DFT results

Task: estimate the r2SCAN result for VFe4Ga (Cmmm).
Answer: interband part of Im ε(ω) at a photon energy of 0.5 eV 54, interband part of Im ε(ω) at a photon energy of 0.75 eV 37, interband part of Im ε(ω) at a photon energy of 1 eV 29, interband part of Im ε(ω) at a photon energy of 1.25 eV 27, interband part of Im ε(ω) at a photon energy of 1.5 eV 28 and interband part of Im ε(ω) at a photon energy of 2 eV 25

Task: estimate the r2SCAN result for Mo₂TiC₂ (C2/c).
Answer: interband part of Im ε(ω) at a photon energy of 0.5 eV 58, interband part of Im ε(ω) at a photon energy of 0.75 eV 50, interband part of Im ε(ω) at a photon energy of 1 eV 39, interband part of Im ε(ω) at a photon energy of 1.25 eV 37, interband part of Im ε(ω) at a photon energy of 1.5 eV 31 and interband part of Im ε(ω) at a photon energy of 2 eV 23

Q: What does r2SCAN give for KPb(CO3)2 (C2/c)?
A: The interband part of Im ε(ω) at a photon energy of 0.5 eV is 0.00, the interband part of Im ε(ω) at a photon energy of 0.75 eV is 0.00, the interband part of Im ε(ω) at a photon energy of 1 eV is 1.6, the interband part of Im ε(ω) at a photon energy of 1.25 eV is 4.1, the interband part of Im ε(ω) at a photon energy of 1.5 eV is 0.75 and the interband part of Im ε(ω) at a photon energy of 2 eV is 0.19.

Task: estimate the r2SCAN result for HfMg₁₄Ca (P4/mmm).
Answer: interband part of Im ε(ω) at a photon energy of 0.5 eV 115, interband part of Im ε(ω) at a photon energy of 0.75 eV 85, interband part of Im ε(ω) at a photon energy of 1 eV 65, interband part of Im ε(ω) at a photon energy of 1.25 eV 45, interband part of Im ε(ω) at a photon energy of 1.5 eV 36 and interband part of Im ε(ω) at a photon energy of 2 eV 18

Q: What does r2SCAN give for Au₆PtHf₂ (C2/m)?
A: The interband part of Im ε(ω) at a photon energy of 0.5 eV is 51, the interband part of Im ε(ω) at a photon energy of 0.75 eV is 31, the interband part of Im ε(ω) at a photon energy of 1 eV is 29, the interband part of Im ε(ω) at a photon energy of 1.25 eV is 27, the interband part of Im ε(ω) at a photon energy of 1.5 eV is 22 and the interband part of Im ε(ω) at a photon energy of 2 eV is 21.

Task: estimate the r2SCAN result for AlCrHf₂ (P4/mmm).
Answer: interband part of Im ε(ω) at a photon energy of 3 eV 27 and interband part of Im ε(ω) at a photon energy of 5 eV 9.5

Q: What does r2SCAN give for Pd₂BaP₄ (I4/mmm)?
A: The interband part of Im ε(ω) at a photon energy of 3 eV is 6.4 and the interband part of Im ε(ω) at a photon energy of 5 eV is 8.6.

Q: What does r2SCAN+rVV10 give for BiAgCa (P6₃/mmc)?
A: The interband part of Im ε(ω) at a photon energy of 0.5 eV is 5.7, the interband part of Im ε(ω) at a photon energy of 0.75 eV is 6.4, the interband part of Im ε(ω) at a photon energy of 1 eV is 7.3, the interband part of Im ε(ω) at a photon energy of 1.25 eV is 7.8, the interband part of Im ε(ω) at a photon energy of 1.5 eV is 7.0 and the interband part of Im ε(ω) at a photon energy of 2 eV is 30.